First-principles data

corundum-type In<sub>2</sub>O<sub>3</sub> by DFT-PBE -> energy relative to the Ia-3 phase 29.71 meV/atom